1. Hf3Al3N (Fd-3m): DFT-r2SCAN DOS at the Fermi level (SOC included) 0.38 per eV per atom, atomization energy per atom with SOC 5.68 eV atom⁻¹